Calculations on BaSr$_{8}$CaSi$_{4}$Se$_{8}$ (No. 31) with r2SCAN yield a crystal density of 4.07 g cm⁻³, an energy relative to competing phases of 37 meV/atom and a cohesive energy (E$_{coh}$) of 4.42 eV atom⁻¹. Calculations on MoP$_{2}$O$_{6}$ (No. 15) with r²SCAN+U yield a ΔH$_{f}$ of -2.15 eV atom⁻¹. Calculations on the scandium platinum tin antimonide Sc$_{2}$Pt$_{2}$SnSb (No. 115) with r2SCAN yield a G of 49 GPa and a Young modulus of 129 GPa. With r2SCAN, we obtain for the Rh-Pd-Be compound Rh$_{3}$PdBe$_{3}$ (No. 107) a bulk elastic modulus of 217 GPa. Calculations on Ag$_{2}$Te$_{2}$O$_{7}$(001) (No. 74) with r2SCAN yield an electron work function of 6.11 eV. Calculations on Ge7Se12Cl4 (P-4) with HSE06+D3 yield a volume of 26.3 Å³ per atom. With the study of a defect in DD-RSH-CAM (with r²SCAN's lattice and size correction), we obtain for hydrogen at an interstitial site ($\mathrm{H_{i}}$) in sodium lithium indium oxide Na$_{4}$LiInO$_{4}$ (No. 59) an interstitial H donor level below the CBM (DD-RSH-CAM) of 0.66 eV, a defect acceptor level above the VBM (DD-RSH-CAM) of 5.37 eV, a deepest defect level from the nearest band edge (DD-RSH-CAM) of 0.66 eV and a formation energy of interstitial H⁺ with the Fermi level at the valence band maximum (DD-RSH-CAM, H$_{2}$ gas reference) of -3.68 eV. Calculations on the sodium indium selenide NaInSe$_{2}$ (No. 166) with r2SCAN yield a ΔH$_{f}$ of -1.01 eV atom⁻¹.